DFT results

crystal	space group	functional	remark	net moment [μB/atom]
layered perovskite Sr2RuO4	I4/mmm, tetragonal	DFT-LDA	-	0.00
CdCl2-type CoCl2	-	r²SCAN+rVV10	in its own antiferromagnetic order	0.00